Crystal & Symmetry & System & Theory & Result & experimental value \\
\hline
(ClO2F)(ClF) & P1, triclinic & - & r2SCAN+rVV10 & energy relative to competing phases 36 meV atom⁻¹ & - \\
Cs2V2HBr5 & Amm2 & - & r2SCAN+U & theoretical density 4.13 g cm⁻³; energy relative to competing phases 31 meV atom⁻¹ & - \\
K6MgSi8 & R-3c & - & HSE06 & calculated E_gap 2.3 eV & - \\
EuPdO2 & P4/mmm, tetragonal & - & r²SCAN & maximum on-site magnetic moment 6.50 μB; saturation magnetization 1.39 T; Fermi-level spin polarization magnitude 85 %; E(lowest non-FM order) − E(FM) 8 meV per magnetic atom & - \\
OsSbP & P2_1/c, monoclinic & - & r2SCAN+rVV10 & theoretical density 10.62 g cm⁻³; energy relative to competing phases 75 meV atom⁻¹; cohesive energy per atom 5.24 eV/atom & - \\
Na2PdI4 & P2_1/m, monoclinic & NSP calculation & r2SCAN+rVV10 & formation energy -0.9 eV/atom & - \\
V2O5 & Fdd2 & - & r²SCAN & theoretical density 2.16 g cm⁻³; cohesive energy per atom 5.79 eV/atom & V2O5 (Pmmn): cohesive energy 5.6292 eV per atom (0 K); V2O5 (orthorhombic, Pmmn): density 3.35 g/cm³ (theoretical density) \\
CdZn2SnTe4 & R3m, rhombohedral & - & r2SCAN+rVV10 & volume per atom 31 A^3/atom & - \\
RbMg4BiAs2 & P4/mmm, tetragonal & - & r²SCAN & formation energy -0.7 eV/atom & - \\
YB2C2 & P4/mbm, tetragonal & compare: mixture & BEEF-vdW against the same mixture & reaction energy for formation from competing phases with the BEEF-vdW functional -19 meV atom⁻¹ & - \\
LaRhBiSb & P4/nmm, tetragonal & - & r²SCAN & theoretical density 9.02 g cm⁻³; energy relative to competing phases 32 meV atom⁻¹; cohesive energy per atom 4.44 eV/atom; density of states at the Fermi energy 0.60 per eV per atom & - \\
BaCuScTe3 & Cmcm & - & HSEsol & magnetic moment per atom 0.0 Bohr magnetons per atom & - \\